Computed values

Formula & System & Theory & Remark & Density of states within about 0.2 eV of the Fermi energy [states/eV per atom] \\
\hline
α-ThSi2-type LaGe2 & +1% uniaxial deformation along [001] & HSE06 & doubtful & 0.281 \\